Computed values

Within HISS, MgScSe₂ (R3̄m, no. 166) is found to have a lowest Γ-point phonon frequency excluding acoustic modes (imaginary reported as negative) of 133.2 cm-1.